Computed values

At the r²SCAN level, a (110)-cut slab of CuGaNiRh (about 8 Å thick, with Ag for the outermost Cu) shows a work function of 4.8 eV.

At the mBEEF level, the (001) surface of CrRu3 in Pmmn (13.8 Å film) shows a work function of 4.7 eV.

According to HSE06, the (001) surface of Ti2V2C3 in C2/m (4.9 Å film) (remark: doubtful: a missing or small moment may come from starting with too little spin, or none) has a work function of 3.6 eV.

At the HSE06 level, a (001) slab of tetragonal Ir2Mo in I41/amd (11.5 Å film) shows a work function of 5.1 eV.

According to GGA-PBEsol, a (11-20) slab of hexagonal Co2La in P6/mmm (7.8 Å film) has a work function of 3.4 eV.

At the GGA-PBEsol level, a (110) slab of tetragonal InIr4Y5 in P4/mmm (9.4 Å film) shows a work function of 3.6 eV.

At the HISS+SOC level, the (100) surface of SrMg2PtGa in I4mm (4.4 Å film) shows a work function of 2.8 eV.

According to MS0, the (10-10) surface of TaMo5 in P-3m1 (15.5 Å film) has a work function of 4.0 eV.

According to EV93, a (110) slab of tetragonal MoNiPdPt in P4mm (3.8 Å film) has a work function of 4.2 eV.

At the v2-sregTM level, a (10-10) slab of hexagonal GaMg2 in P-62m (13.4 Å film) (remark: doubtful) shows a work function of 3.9 eV.

At the r2SCAN+D3(BJ) level, a (11-20) slab of trigonal Au2MgYZn2 in P-3m1 (8.9 Å film) shows a work function of 4.2 eV.

At the HSE06 level, a (010) slab of monoclinic Au4HfSc in C2/m (5.3 Å film) shows a work function of 4.1 eV.

According to HSE06, a (001) slab of orthorhombic Nb8Pd in Fmmm (20.6 Å film) has a work function of 4.6 eV.

At the r²SCAN level, a (100) slab of orthorhombic BiGaSr in Pnma (12.5 Å film) shows a work function of 3.9 eV.

At the rVV10 level, a sheet of As in P-3m1 (4 layers) shows a work function of 4.5 eV. Experiment gives As (R-3m) a work function of 3.75 eV (polycrystal, not well substantiated, photoelectric).

According to HISS, a (110) slab of tetragonal AuPt3Zn4 in P4/mmm (10.1 Å film) has a work function of 4.7 eV.